Simulation summary

rev-vdW-DF2//r2SCAN+rVV10 run on germanium (110) surface, fully hydrogen-terminated with one H per top Ge atom, after adsorbing 1.5 H per nm², reaction H(g) → H(surface), 1.36 nm² slab cell (remark: r2SCAN+rVV10 missed its lab check on metals; a rebuilt layer, which a real surface needn't reach) finished: coverage-averaged reaction energy, 0 → this coverage = -2.11 eV